gas-phase reaction GeF4⁻ → GeF3⁻ + F by ωB97M-V//ωB97X-D3(BJ) (remark: not checked against measurements) -> reaction energy for dissociation at 0 K 2.89 eV
gas-phase dissociation ZrCl3(OPh)⁺ → ZrCl2(OPh) + Cl⁺ by ωB97M-V//ωB97X-D3(BJ) (remark: not checked against measurements) -> reaction energy for dissociation at 0 K 9.48 eV
gas-phase dissociation ZnMe(OSiH3)⁻ → ZnMe + SiH3O⁻ by ωB97M-V//ωB97X-D3(BJ) (remark: not checked against measurements) -> reaction energy for dissociation at 0 K 1.57 eV
the gas-phase dissociation InMe2(dmae)⁺ → InMe2⁺ + dmae, dmae: 2-dimethylaminoethoxo by ωB97M-V//ωB97X-D3(BJ) (remark: not checked against measurements) -> reaction energy for dissociation at 0 K 2.10 eV
the gas-phase dissociation ZnCl2(NH3)⁺ → ZnCl(NH3) + Cl⁺ by ωB97M-V//ωB97X-D3(BJ) (remark: not checked against measurements) -> reaction energy for dissociation at 0 K 7.73 eV
F⁻ + ZrF(OH)2 dissociation channel of isolated ZrF2(OH)2⁻ by ωB97M-V//ωB97X-D3(BJ) (remark: not checked against measurements; the ion is at best metastable; a dipole-bound anion wouldn't show in this basis) -> reaction energy for dissociation at 0 K 3.24 eV
gas-phase dissociation SiMe2(OH)2⁺ → SiMe2(OH)⁺ + OH by ωB97M-V//ωB97X-D3(BJ) (remark: not checked against measurements) -> reaction energy for dissociation at 0 K 2.25 eV
H⁻ + SnH2F dissociation channel of isolated SnH3F⁻ by ωB97M-V//ωB97X-D3(BJ) (remark: not checked against measurements) -> reaction energy for dissociation at 0 K 2.60 eV
gas-phase dissociation TaO(OMe)⁺ → Ta(OMe) + O⁺ by ωB97M-V//ωB97X-D3(BJ) (remark: not checked against measurements) -> reaction energy for dissociation at 0 K 14.43 eV
NH2⁺ formation by elimination of neutral PH from gas-phase PH(NH2)⁺ by ωB97M-V//ωB97X-D3(BJ) (remark: not checked against measurements) -> reaction energy for dissociation at 0 K 7.21 eV
the gas-phase dissociation WOCl⁺ → WO⁺ + Cl by ωB97M-V//ωB97X-D3(BJ) (remark: not checked against measurements) -> reaction energy for dissociation at 0 K 3.96 eV
gas-phase dissociation InMe2Ph⁻ → InMe2 + Ph⁻ by ωB97M-V//ωB97X-D3(BJ) (remark: not checked against measurements) -> reaction energy for dissociation at 0 K 2.54 eV
NH2⁺ formation by elimination of neutral H2NS from gas-phase S(NH2)2⁺ by ωB97M-V//ωB97X-D3(BJ) (remark: not checked against measurements) -> reaction energy for dissociation at 0 K 5.63 eV
reaction PbO2⁺(g, rearranged) → PbO⁺(g) + O(g) by ωB97M-V//ωB97X-D3(BJ) (remark: not checked against measurements; unsure, as CCSD(T) disagrees) -> reaction energy for dissociation at 0 K 3.47 eV
formation of the Cl⁺ fragment ion from gaseous AlCl2(NH3)⁺ by neutral loss of AlCl(NH3) by ωB97M-V//ωB97X-D3(BJ) (remark: not checked against measurements) -> reaction energy for dissociation at 0 K 10.53 eV
the gas-phase dissociation RuBr(CO)2⁻ → Ru(CO)2⁻ + Br by ωB97M-V//ωB97X-D3(BJ) (remark: not checked against measurements; unsure, as CCSD(T) disagrees) -> reaction energy for dissociation at 0 K 4.81 eV